Calculated properties

At the r²SCAN level, a (1 0 0)-oriented GaB2N3 surface (No. 44) (6.8 Å film) shows an IP of 5.93 eV. At the RPBE level, a (0 1 0)-oriented Os2P2NCl surface (No. 7) (5.6 Å film) (remark: doubtful: it includes the strain energy of another functional's geometry) shows a surface energy σ of 0.12 J/m^2. According to PW91+SOC, zinc-blende AlAs (F-43m) has a calculated bandgap of 1.37 eV. In the lab, it shows a band gap of 2.15 eV (300 K). At the PBEsol level, a sheet of 1T-HfSe2 (P-3m1) (2 layers) shows an orientationally averaged effective hole mass (harmonic average) of 0.173 mₑ.